[ωB97M-V//ωB97X-D3(BJ)] gaseous WO(NMe2), name: (dimethylamido)oxotungsten: W 5d share of the orbital emptied by vertical ionization = 65 %, N 2p share of the orbital emptied by vertical ionization = 18 %, O 2p share of the orbital emptied by vertical ionization = 8 %, H 1s share of the orbital emptied by vertical ionization = 4 %, share of the orbital emptied by vertical ionization that lies outside the free atoms' occupied shells = 6 %, root-mean-square radius of the orbital emptied by vertical ionization = 1.6 Å
[ωB97M-V//ωB97X-D3(BJ)] gaseous WH2F2, name: difluorodihydridotungsten (remark: a ground state's spin is unsure): W 5d share of the orbital emptied by vertical ionization = 81 %, F 2p share of the orbital emptied by vertical ionization = 16 %, root-mean-square radius of the orbital emptied by vertical ionization = 1.2 Å
[ωB97M-V//ωB97X-D3(BJ)] gaseous WH2Cl2, name: dichlorodihydridotungsten: W 5d share of the orbital emptied by vertical ionization = 74 %, Cl 3p share of the orbital emptied by vertical ionization = 23 %, root-mean-square radius of the orbital emptied by vertical ionization = 1.6 Å
[ωB97M-V//ωB97X-D3(BJ)] gaseous WF3Cl, name: chlorotrifluorotungsten (remark: a ground state's spin is unsure): W 5d share of the orbital emptied by vertical ionization = 68 %, W 6s share of the orbital emptied by vertical ionization = 22 %, F 2p share of the orbital emptied by vertical ionization = 5 %, root-mean-square radius of the orbital emptied by vertical ionization = 1.4 Å
[ωB97M-V//ωB97X-D3(BJ)] gaseous WSCl2, name: dichlorosulfidotungsten (remark: a ground state's spin is unsure): W 5d share of the orbital emptied by vertical ionization = 73 %, Cl 3p share of the orbital emptied by vertical ionization = 25 %, root-mean-square radius of the orbital emptied by vertical ionization = 1.6 Å
[ωB97M-V//ωB97X-D3(BJ)] gaseous WHCl4, name: tetrachlorohydridotungsten: W 5d share of the orbital emptied by vertical ionization = 63 %, Cl 3p share of the orbital emptied by vertical ionization = 34 %, root-mean-square radius of the orbital emptied by vertical ionization = 1.7 Å
[ωB97M-V//ωB97X-D3(BJ)] gaseous WHF2, name: difluorohydridotungsten (remark: a ground state's spin is unsure): W 5d share of the orbital emptied by vertical ionization = 80 %, F 2p share of the orbital emptied by vertical ionization = 16 %, root-mean-square radius of the orbital emptied by vertical ionization = 1.3 Å
[ωB97M-V//ωB97X-D3(BJ)] gaseous WO2(OMe), name: methoxodioxotungsten: W 5d share of the orbital emptied by vertical ionization = 53 %, W 6s share of the orbital emptied by vertical ionization = 30 %, O 2p share of the orbital emptied by vertical ionization = 12 %, share of the orbital emptied by vertical ionization that lies outside the free atoms' occupied shells = 5 %, root-mean-square radius of the orbital emptied by vertical ionization = 1.4 Å
[ωB97M-V//ωB97X-D3(BJ)] gaseous WO(OMe)2, name: dimethoxooxotungsten: W 5d share of the orbital emptied by vertical ionization = 62 %, W 6s share of the orbital emptied by vertical ionization = 33 %, root-mean-square radius of the orbital emptied by vertical ionization = 1.5 Å
[ωB97M-V//ωB97X-D3(BJ)] gaseous WF2(OH), name: difluoro(hydroxo)tungsten (remark: a ground state's spin is unsure): W 5d share of the orbital emptied by vertical ionization = 81 %, F 2p share of the orbital emptied by vertical ionization = 16 %, root-mean-square radius of the orbital emptied by vertical ionization = 1.3 Å
[ωB97M-V//ωB97X-D3(BJ)] gaseous WCp(CO)2(NO), name: dicarbonyl(cyclopentadienyl)(nitrosyl)tungsten: W 5d share of the orbital emptied by vertical ionization = 58 %, C 2p share of the orbital emptied by vertical ionization = 20 %, O 2p share of the orbital emptied by vertical ionization = 18 %, root-mean-square radius of the orbital emptied by vertical ionization = 1.9 Å